{"formula": "Ni4AgAuSn8", "sg": "C2/m", "xc": "PBEsol", "formation energy [eV/atom]": -0.24}
{"formula": "ordered Zn0.75Cd0.25SiAs2", "sg": "C2", "xc": "PBEsol", "formation energy [eV/atom]": -0.14}
{"formula": "Fe11CoB4", "sg": "Pm", "xc": "PET-OMat-S (machine-learned potential)", "formation energy [eV/atom]": -0.21}
{"formula": "Cu2ZnAl2", "sg": "Pmmn", "xc": "r²SCAN", "formation energy [eV/atom]": -0.18}
{"formula": "ScZrZn3", "sg": "Cmcm", "xc": "r2SCAN+D3(BJ)-ATM", "formation energy [eV/atom]": -0.35}
{"formula": "VFe2NiPt2", "sg": "I4mm", "xc": "SevenNet-0 (machine-learned potential)", "formation energy [eV/atom]": -0.23}
{"formula": "BaZnIn3", "sg": "I4mm", "xc": "PBEsol", "formation energy [eV/atom]": -0.39}
{"formula": "MgTaRuIr", "sg": "F-43m", "xc": "r2SCAN+D3(BJ)-ATM+SOC", "remark": "doubtful: it includes the strain energy of another functional's geometry", "formation energy [eV/atom]": -0.64}
{"formula": "NaBaNb2O6", "sg": "P4/mmm", "xc": "PBEsol", "formation energy [eV/atom]": -2.78}
{"formula": "MgScHf", "sg": "P4/nmm", "xc": "PBEsol", "formation energy [eV/atom]": -0.03}
{"formula": "Y6Ga6Se2S", "sg": "C2/m", "xc": "PBEsol", "formation energy [eV/atom]": -1.24}
{"formula": "YSc2Sb3", "sg": "I4/mmm", "xc": "OFR2", "remark": "doubtful: it includes the strain energy of another functional's geometry", "formation energy [eV/atom]": -1.11}
{"formula": "MgLaSn", "sg": "I4/mmm", "xc": "HSE06", "remark": "doubtful: it includes the strain energy of another functional's geometry", "formation energy [eV/atom]": -0.73}
{"formula": "ZnCdSe4", "sg": "P21/c", "xc": "PBEsol", "formation energy [eV/atom]": -0.32}
{"formula": "WIrRh", "sg": "P2_1/m", "xc": "MACE-MPA-0 (machine-learned potential)", "formation energy [eV/atom]": -0.27}
{"formula": "Pd4TeSe3I8", "sg": "Cm", "xc": "r2SCAN+D3(BJ)", "formation energy [eV/atom]": -0.38}
{"formula": "PtPdIn", "sg": "C2/m", "xc": "r2SCAN+SOC", "remark": "doubtful: it includes the strain energy of another functional's geometry", "formation energy [eV/atom]": -0.50}
{"formula": "Ag3Cu4", "sg": "R-3m", "xc": "MACE-MPA-0 (machine-learned potential)", "formation energy [eV/atom]": 0.09}
{"formula": "RbKSc2As2O", "sg": "I4mm", "xc": "OFR2", "remark": "doubtful: it includes the strain energy of another functional's geometry", "formation energy [eV/atom]": -1.60}
{"formula": "Ti2Si", "sg": "P-62m", "xc": "HSE06", "remark": "doubtful: it includes the strain energy of another functional's geometry", "formation energy [eV/atom]": -0.75}
{"formula": "ordered HgAl1.5Ga0.5Se2Te2", "sg": "C2", "xc": "HSE06", "formation energy [eV/atom]": -0.62}
{"formula": "CaLaZn", "sg": "I4mm", "xc": "r²SCAN", "formation energy [eV/atom]": -0.19}
{"formula": "Zn2SiF8", "sg": "C2/m", "xc": "mBEEF", "remark": "doubtful: it includes the strain energy of another functional's geometry", "formation energy [eV/atom]": -2.83}
{"formula": "Fe5Co2Rh", "sg": "I4/mmm", "xc": "PBEsol", "formation energy [eV/atom]": 0.01}